First-principles data

Task: estimate the HSE06@PBE result for Rb$_{4}$MoS$_{4}$ [P-43m].
Answer: largest single-site spin moment (m$_{max}$) 1.349 μ_B

Q: What does Stillinger-Weber (force field) give for Cd2SeTe [P-4m2] (remark: without LO-TO splitting)?
A: The highest Γ-point phonon frequency is 242 cm-1.

Task: estimate the r²SCAN result for TiNiAl$_{6}$ [C2].
Answer: volume 14.8 Å3/atom

Task: estimate the AM05 result for HfZn$_{7}$ [Fm-3m].
Answer: DOS within ~0.2 eV of E$_{F}$ 0.620 states/eV per atom

Task: estimate the r²SCAN result for MgVPO$_{6}$ [Cm].
Answer: ΔE$_{f}$ -2.55 eV/atom

Task: estimate the r2SCAN0 result for Sc$_{2}$C$_{2}$N$_{4}$O [C2/c].
Answer: theoretical smallest direct gap 5.327 eV

Task: estimate the r²SCAN result for In$_{2}$AlBP$_{4}$ [Amm2].
Answer: median of the energy distribution of optical transitions 4.574 eV

Q: What does BEEF-vdW give for K$_{2}$PbI$_{4}$ [Imma]?
A: The ΔE$_{f}$ is -1.26 eV/atom.